* Ta2TiCN2 (space group Ama2, No. 40): r²SCAN+rVV10 ΔHf -1.10 eV per atom
* PdZnF4 (space group I-4, No. 82): RPA@r²SCAN (remark: doubtful: it includes the strain energy of another functional's geometry) ΔHf -1.80 eV per atom
* SrMg2P2O8 (space group R-3, No. 148): r²SCAN ΔHf -2.94 eV per atom
* Pb5SSeTe3 (space group R3m): rev-vdW-DF2 (remark: doubtful: it includes the strain energy of another functional's geometry) ΔHf -0.24 eV per atom